Calculated properties

Q: What does SevenNet-l3i5 (machine-learned potential) give for Na2TaNbO6 (space group Fm-3m, no. 225)?
A: The mean atomic volume is 13 Å³/atom.

Task: estimate the PET-OMAD-S+D3(BJ) (machine-learned potential) result for Pb2AlTaO6 (space group P4/mmm, no. 123).
Answer: mean atomic volume 12 Å³/atom